Calculated properties

SevenNet-0 (machine-learned potential) run on SiSn [Fmmm], neutral Si vacancy, 32-atom cell, Sn-rich finished: defect formation enthalpy ΔHf = 0.71 eV
AM05 run on Ge10SiC [Cm], neutral Si interstitial, 36-atom cell, from the pure elements (remark: doubtful: it includes the strain energy of another functional's geometry) finished: defect formation enthalpy ΔHf = 0.75 eV
WC run on cubic lanthana [Ia-3], neutral vacant La site (Va_La) (site 1 of 2), La-rich case, periodic cell with 40 atoms (remark: doubtful: it includes the strain energy of another functional's geometry) finished: defect formation enthalpy ΔHf = 13.38 eV
r2SCAN+rVV10 run on WMoSe3Te [P-6m2], neutral Te-on-W antisite (Te_W), relative to the pure elements, supercell of 48 atoms finished: defect formation enthalpy ΔHf = 5.09 eV
MACE-MPA-0 (machine-learned potential) run on Ti3Ta2NbRu6 [I4mm], neutral Ru-on-Ti antisite (site 3 of 3), 24-atom cell, from the pure elements (remark: doubtful) finished: defect formation enthalpy ΔHf = 1.93 eV
HSE06 run on CsCuSe4 [P212121], neutral vacant Se site (Va_Se) (next to 1 Cu and 1 Se), relative to the pure elements, supercell of 48 atoms (remark: doubtful: it includes the strain energy of another functional's geometry) finished: defect formation enthalpy ΔHf = 0.72 eV
BEEF-vdW run on BaAg12 [C2/m], neutral Ag vacancy (site 1 of 3), 26-atom cell, Ba-rich (remark: doubtful: it includes the strain energy of another functional's geometry) finished: defect formation enthalpy ΔHf = 0.37 eV
BEEF-vdW run on HfZrTa4 [F-43m], neutral Hf-on-Ta antisite (Hf_Ta), relative to the pure elements, supercell of 24 atoms (remark: doubtful: it includes the strain energy of another functional's geometry) finished: defect formation enthalpy ΔHf = 0.63 eV